First-principles data

Task: estimate the r²SCAN+U result for Na$_{2}$FeAlSi$_{4}$O$_{12}$ [C2].
Answer: cell volume per atom 10.4 Å³/atom

Task: estimate the r²SCAN+rVV10 result for CsKGeTe$_{3}$ [P$\bar{1}$].
Answer: computed smallest direct gap including spin–orbit coupling (SOC) 1.01 eV

Q: What does r²SCAN+rVV10 give for Ge$_{2}$P$_{2}$S$_{6}$ [Pc]?
A: The elastic stiffness constant C$_{11}$ is 61.5 GPa, the elastic stiffness constant C$_{12}$ is 10.2 GPa, the elastic stiffness constant C$_{13}$ is 7.0 GPa, the elastic stiffness constant C$_{22}$ is 29.1 GPa, the elastic stiffness constant C$_{23}$ is 13.7 GPa and the elastic stiffness constant C$_{33}$ is 26.8 GPa.

Q: What does r2SCAN give for MnNi$_{3}$ [Cmmm]?
A: The minimum manganese–nickel bond distance d$_{min}$ is 2.50 angstrom and the first-neighbor distance r(Ni–Ni) is 2.50 angstrom.

Q: What does r²SCAN+rVV10 give for Rb$_{2}$ZnP$_{2}$Se$_{6}$ [P$\bar{1}$]?
A: The effective mass of electrons (27° from the normal to the a–c plane) is 0.49 mₑ, the effective electron mass at 17° to the c direction is 1.2 mₑ and the m$_{e}$* (11° from a*) is 2.3 mₑ.

Task: estimate the r2SCAN result for Mg$_{4}$PdBi [C2/c].
Answer: perceptual lightness L* 83, a* 1, CIELAB yellow-blue coordinate b* 0.00 and C* (CIELAB color) 1

Q: What does r2SCAN give for CaLaNiPd [Amm2]?
A: The real part of the dielectric function at 633 nm is 0.77 and the imaginary relative permittivity (2nk) at 633 nm is 17.

Task: estimate the r2SCAN result for Ca$_{3}$Ag$_{2}$In$_{9}$ [Immm].
Answer: Drude plasma energy ħΩ_p 3.35 eV, Fermi-surface rms average of v$_{F}$ 6.88 ×10⁵ m/s, λ × ρ$_{0}$ 32.9 ×10⁻¹⁶ Ω m², ħω_p,min 2.56 eV, ω$_{p}$,max 4.16 eV and ρ$_{0λ}$ along the best axis 22.5 ×10⁻¹⁶ Ω m²

Q: What does r²SCAN+rVV10 give for Na$_{2}$MnThSe$_{4}$ [P2/m]?
A: The valence-band separation E$_{v1}$ − E$_{v2}$ within the VBM spin channel is 0.45 eV.

Q: What does r2SCAN give for Tl$_{2}$MnTe$_{3}$O$_{12}$ [R$\bar{3}$m]?
A: The electron occupation of the 6s subshell per thallium atom is 1.9, the DOS-weighted average of E − E$_{VBM}$ over occupied Tl 6s states is -2.29 eV, the electron occupation of the 6p subshell per thallium atom is 0.4, the DOS-weighted average of E − E$_{VBM}$ over occupied Tl 6p states is -2.77 eV, the electron occupation of the 3d subshell per manganese atom is 4.8 and the DOS-weighted average of E − E$_{VBM}$ over occupied Mn 3d states is -3.01 eV.

Task: estimate the r2SCAN result for Ba$_{3}$Ga$_{8}$ [Immm].
Answer: elastic stiffness constant C$_{11}$ 99.7 GPa, elastic stiffness constant C$_{12}$ 23.6 GPa, elastic stiffness constant C$_{13}$ 27.3 GPa, elastic stiffness constant C$_{22}$ 63.9 GPa, elastic stiffness constant C$_{23}$ 27.8 GPa and elastic stiffness constant C$_{33}$ 89.9 GPa

Task: estimate the HSE06 result for BaCO3 [C2/c].
Answer: computed band gap 6.34 eV

Task: estimate the r²SCAN+rVV10 shifted to the HSE06 gap result for C$_{13}$H$_{12}$Cl$_{2}$O$_{5}$ [P2$_{1}$].
Answer: refractive index along the b axis at 589 nm 1.62, n (E ∥ a, λ = 589 nm) 1.86 and RI (λ = 589 nm, ⊥ ab plane) 2.07

Task: estimate the r2SCAN result for NbCoAl$_{5}$ [P4/mmm].
Answer: perceptual lightness L* 74, a* 1, CIELAB yellow-blue coordinate b* 4 and C* (CIELAB color) 4

Task: estimate the r2SCAN result for La$_{8}$CoRhAu$_{2}$ [P2/m].
Answer: maximum ρλ over the transport axes 31.1 ×10⁻¹⁶ Ω m²

Task: estimate the r2SCAN result for Sc2Ir2Ga3Al [Cm].
Answer: electronic DOS at the Fermi energy 0.55 per eV per atom